Calculated properties

With r2SCAN-D4//ωB97X-D3(BJ), we obtain for the gas-phase dissociative electron attachment e⁻ + CH2ClI → CH2Cl + I⁻ (remark: not checked against measurements) a 0 K thermochemical threshold energy of -1.07 eV.
Calculations on the H-loss channel forming Al(AsH<sub>3</sub>)⁻ in DEA to gaseous AlH(AsH<sub>3</sub>) with CCSD(T)//ωB97X-D3(BJ) (remark: not checked against measurements; the neutral has a lower form) yield a 0 K thermochemical threshold energy of 2.49 eV.